Computed values

Crystal	Symmetry	Theory	Formation energy [eV per atom]	measured
GaAu2Mg	Fm-3m, No. 225	DFT-r2SCAN	-0.4	-
PdTaTi2	P4/mmm, No. 123	DFT-r2SCAN	-0.3	-
GaSeCl7	R3m	r2SCAN+D4	-0.9	-
InPt2Li	I4/mmm, No. 139	DFT-r2SCAN	-0.7	-
TlRh2Sc	Fm-3m, No. 225	DFT-r2SCAN	-0.6	-
CsNaLiCl3	Imm2	DFT-r2SCAN	-2.1	-
Y2C2HCl	C2/m, No. 12	r2SCAN+rVV10	-1.1	-
AlLiSiS4	P222, No. 16	r2SCANh	-1.2	-
AlBaKF6	F-43m, No. 216	DFT-r2SCAN	-3.9	-
CsBrCl4	P21/c, No. 14	r2SCAN+rVV10	-0.9	-
PbIn2CdBa	I4mm, No. 107	DFT-r2SCAN	-0.4	-
Al6Ga5	I4/mmm, No. 139	DFT-r2SCAN	0.1	-
Zr2AsSe	R-3m, No. 166	DFT-r2SCAN	-1.3	-
Sn2As	P-3m1, No. 164	r2SCAN+rVV10	0.0	-
3R-GaSe	-	optB86b-vdW	-0.6	GaSe (phase not stated): formation enthalpy = -35 kcal/mol (298 K, combustion calorimetry)
TiK2O3	Cmcm, No. 63	DFT-HSE06	-2.5	formation enthalpy = -1610 kJ/mol